DFT results

ωB97M-V//ωB97X-D3(BJ) predicts that the gas-phase dissociation MoH5⁺ (rearranged) → MoH4⁺ (rearranged) + H (remark: not checked against measurements) has a 0 K dissociation energy of 2.63 eV. ωB97M-V//ωB97X-D3(BJ) gives the gas-phase dissociation InMe(AsH3)⁻ → In(AsH3)⁻ + CH3 (remark: not checked against measurements; more diffuse functions might bind the anion more) a 0 K dissociation energy of 2.08 eV.